Ni3GeS in Pnma was studied in r2SCAN+rVV10, where its bulk modulus B equals 131 GPa.

Within DFT-r2SCAN, HfTa6Mo5 in Immm is found to have a bulk modulus B of 217 GPa.